optB88-vdW on rev-vdW-DF2 geometries predicts that an ordered monolayer of the phosphonic acid C4H11O3P (R-PO(OH)2 → RPO3* + H2, R = butyl) on clean silver (111) surface (coverage 3.47 molecules nm⁻², 1 per surface cell) (remark: not checked against measurements) has a reaction energy per molecule (from the uncoated surface and the gas, negative if favourable) of -0.49 eV.

optB88-vdW on rev-vdW-DF2 geometries gives an ordered monolayer of the carboxylic acid C13H26O2 (R-COOH → RCOO* + H*, R = dodecyl, H* on a surface anion) on bare ZnO(10-10) in the wurtzite structure (coverage 2.98 molecules nm⁻², 1 per surface cell) (remark: not checked against measurements) a reaction energy per molecule (from the uncoated surface and the gas, negative if favourable) of -3.72 eV.

optB88-vdW on rev-vdW-DF2 geometries predicts that an ordered monolayer of the phosphonic acid C12H27O3P (R-PO(OH)2 → RPO3H* + ½ H2, R = dodecyl) on clean ruthenium (10-10) surface (coverage 3.49 molecules nm⁻², 2 per surface cell) (remark: not checked against measurements) has a reaction energy per molecule (from the uncoated surface and the gas, negative if favourable) of -3.77 eV.

r2SCAN+rVV10 on rev-vdW-DF2 geometries predicts that an ordered monolayer of the alcohol C4H10O (R-OH → RO* + H*, R = butyl, H* on a surface anion) on clean (100) facet of MgO (coverage 3.25 molecules nm⁻², 2 per surface cell) (remark: not checked against measurements; protons moved, so the layer isn't quite the equation's product) has a reaction energy per molecule (from the uncoated surface and the gas, negative if favourable) of -1.15 eV.